{"formula": "intermetallic Zr₄AuIn₃", "sg": "No. 123", "xc": "r2SCAN+rVV10", "incompressibility [GPa]": 111}
{"formula": "ScIn3S6", "sg": "I41/amd", "case": "temperature: 300", "xc": "r²SCAN", "largest eigenvalue of κ_lat (r2SCAN, phonon BTE, T = 300 K) [W/m·K]": 2.27, "four-phonon contribution to the total scattering rate of heat-carrying phonons at 300 K (r2SCAN) [%]": 7.45, "r2SCAN BTE mean free path Λ_50 at 50% thermal conductivity accumulation at 300 K [nm]": 71.3, "phonon thermal conductivity along the c axis at 300 K from r2SCAN Boltzmann transport calculations [W/m·K]": 2.27}
{"formula": "magnesium indium sulfide MgIn₅S₈", "sg": "No. 166", "case": "(112̄3)-oriented surface", "xc": "r²SCAN", "surface formation energy [J/m^2]": 0.33}
{"formula": "Sr₂Bi₂O₂Te₃", "sg": "No. 12", "xc": "r2SCAN+rVV10", "phononic thermal conductivity κ_ph parallel to the crystallographic a axis at 300 K from the BTE at the r2SCAN level [W/m·K]": 0.90, "b-axis κ_l at T = 300 K obtained by solving the BTE with the r²SCAN functional [W/m·K]": 2.48, "phonon thermal conductivity along the c axis at 300 K from r2SCAN Boltzmann transport calculations [W/m·K]": 1.07, "r2SCAN BTE mean free path Λ_50 at 50% thermal conductivity accumulation at 300 K [nm]": 12.9, "direction-averaged phonon thermal conductivity of the isotopically pure crystal at 300 K from the Boltzmann transport equation with r2SCAN [W/m·K]": 1.59, "Γ_4ph/Γ_total of heat-carrying phonons at 300 K (r2SCAN, BTE) [%]": 11.6}